{"compound": "amorphous InGaZnO4", "system": "Re on Ga's site, mean over sites", "method": "HSE06 hybrid DFT", "remark": "this method failed its lab check; a learned potential made the glass; only 2 of 6 sites gave a value", "effective U for charge state 0 [eV]": 0.05}
{"compound": "amorphous Hf51Ti27Si22 oxide", "method": "r²SCAN+rVV10", "remark": "a learned potential made the glass", "clamped-ion relative permittivity": 4.05, "static dielectric constant ε_0": 16.8}